{"compound": "initially bare Ge(100), with buckled dimers (p(2×2)), then modified (added Cl: 6.3 per nm²)", "system": "recoil ejection of GeCl from the surface, kick along the outward normal to the group GeCl as a whole, which has 3 Ge-Ge bonds to the surface and whose Ge lies 2.03 Å below the highest atom, 1.28 nm² cell at 0 K", "method": "r²SCAN", "mean length of its Ge-Ge bonds to the surface before the kick [angstrom]": 2.47, "intra-group Ge-Cl bond length in the unkicked structure [angstrom]": 2.16, "total QTAIM charge of the group prior to recoil [e]": -0.01}